At the SevenNet-l3i5 (machine-learned potential) level, the Sb_Te defect (site 4 of 5) in trigonal ZnCd5SeTe5 [No. 156] (on 1 of 15 sublattice sites) shows a ΔE_sub of 1.03 eV. According to SevenNet-0 (machine-learned potential), the C_N defect (next to 3 Mg and 1 Sn) in rhombohedral MgSnN2 (magnesium tin nitride) [No. 160] (on 1 of 14 sublattice sites) has a ΔE_sub of 3.08 eV. According to r²SCAN, the Mg_Na defect in hexagonal NbNaS2 [No. 194] (on 1 of 8 sublattice sites) has a ΔE_sub of 1.42 eV. According to r²SCAN, the As_Ge defect in trigonal ordered Ge0.25Si0.75 [No. 156] ((0001)-oriented, in-plane biaxial strain of -1.5%, 1 of 9 sites doped) (remark: doubtful: it includes the strain energy of another functional's geometry) has a ΔE_sub of 0.58 eV. According to LDA, the Bi_Ge defect (3-fold site) in rhombohedral GeSiCSn [No. 160] (on 1 of 8 sublattice sites) has a ΔE_sub of 1.65 eV. According to PBEsol, the Cu_Cd defect in zinc-blende cadmium telluride [No. 216] (on 1 of 16 sublattice sites) has a ΔE_sub of 1.12 eV. At the PBEsol+D3 level, the Bi_Sr defect in trigonal GaSrGeH [No. 156] (on 1 of 9 sublattice sites) (remark: doubtful: it includes the strain energy of another functional's geometry) shows a ΔE_sub of 4.07 eV. According to LDA, the Ni_Ga defect in cubic ordered Al0.25Ga0.75P [No. 215] (on 1 of 12 sublattice sites) (remark: doubtful) has a ΔE_sub of 1.76 eV.